Computed values

interstitial hydrogen near the interface between HfSiO4 and Si(001), 0.2 Å into the amorphous HfSiO4 from interface 2, the lower (001) face of Si against HfSiO4, bonded to 2 Si at charge +1, bonded to 1 Si at charge -1 by HSE06 (remark: one site in one model; this method missed its lab check; includes rebonding) → vertical level above valence band of Si (charge 0 to -1) 1.15 eV, relaxation energy after the vertical transition (charge 0 to -1) 0.44 eV, vertical level above valence band of Si (charge -1 to 0) 0.16 eV, relaxation energy after the vertical transition (charge -1 to 0) 0.55 eV, mass-weighted displacement ΔQ between the charge states (0/-1) 3.3 amu^½ Å
silicon monovacancy near the interface of Si4O5N2 with the (001) face of silicon, depth 2.1 Å in Si (interface 1), site coordinated by 4 Si by HSE06 (remark: one site in one model; a nearby site is lower; a lower state of another sort isn't counted; a broken-symmetry spin state; this method missed its lab check) → vertical level above valence band of Si (charge 0 to -1) 1.11 eV, relaxation energy after the vertical transition (charge 0 to -1) 0.31 eV, vertical level above valence band of Si (charge -1 to 0) 0.52 eV, relaxation energy after the vertical transition (charge -1 to 0) 0.28 eV, mass-weighted displacement ΔQ between the charge states (0/-1) 2.4 amu^½ Å
a Si vacancy near the interface of Al2O3 on Si(001), 4.6 Å into the Si from interface 1, the upper (001) face of Si against Al2O3, at a site bonded to 4 Si by HSE06 (remark: one site in one model; a metastable level; the defect moves or rebonds away from this site; a nearby site is lower; a lower state of another sort isn't counted; includes a wider rearrangement of the stack; not converged with the cell's size; this method missed its lab check; includes rebonding) → vertical level above valence band of Si (charge -1 to -2) 1.46 eV, vertical level above valence band of Si (charge -2 to -1) 0.86 eV, mass-weighted displacement ΔQ between the charge states (-1/-2) 17.4 amu^½ Å
V_O near the interfaces of a ZrO2/SiO2 bilayer on Si(001), 1.8 Å inside the amorphous ZrO2 layer from interface 3 (second SiO2/ZrO2 boundary), 3 Zr neighbours bonded by HSE06 (remark: one site in one model; one charge is only metastable; the glass itself may hold the carrier; this method missed its lab check) → vertical level above valence band of Si (charge 0 to +1) 0.43 eV, relaxation energy after the vertical transition (charge 0 to +1) 0.87 eV, mass-weighted displacement ΔQ between the charge states (+1/0) 3.8 amu^½ Å